Simulation summary

compound  system  theory  remark  standard Gibbs energy difference (products − reactants) at 25 °C [kJ mol⁻¹]
the aqueous conversion of [Ag(C6H5N3)(H2O)3]⁺ (roughly tetrahedral, singlet, ligand bound by 1 ring N, protonated at ring N) to [Ag(C6H5N3)(H2O)]⁺ (linear, singlet, ligand bound by 1 ring N, protonated at ring N)  balanced by liquid water; ligand, in any protonation state: benzotriazole  LC-ωPBE-D3(BJ)/SMD//B3LYP-D4 with no outer waters  not checked against measurements; a structure keeps a stray imaginary mode  -35.1